Formula; Space group; Case; Method; Remark; Result
Al2Te3(0001) surface; R-3c; -; band alignment in G0W0 (on r2SCAN's bands); -; "IP (G0W0, most stable surface) 6.22 eV; EA (G0W0, most stable surface) 5.28 eV"
Cs2S2O6; P63mc; (10-10) surface; band alignment in G0W0 (on r2SCAN's bands); about 1.2 eV more on a face of like energy; "IP (G0W0, most stable surface) 7.62 eV; EA (G0W0, most stable surface) -1.12 eV"
CrVO4-type InPO4; Cmcm; (112) surface; band alignment in G0W0 (on r2SCAN's bands); -; "IP (G0W0, most stable surface) 10.10 eV; EA (G0W0, most stable surface) 4.38 eV"
Er(OH)Se(001) surface; P2_1/m; -; band alignment in G0W0 (on r2SCAN's bands); "about 0.7 eV more on a face of like energy; 4f levels left out"; "IP (G0W0, most stable surface) 5.63 eV; G0W0 electron affinity 1.75 eV"
GaAlO3; R32; (0001) surface; band alignment in G0W0 (on r2SCAN's bands); from the mean of two faces 0.3 eV apart; "IP (G0W0, most stable surface) 8.41 eV; EA (G0W0, most stable surface) 1.27 eV"
CaY2O4(100) surface; Fd-3m; -; band alignment in G0W0 (on r2SCAN's bands); -; "IP (G0W0, most stable surface) 6.69 eV; G0W0 electron affinity 0.18 eV"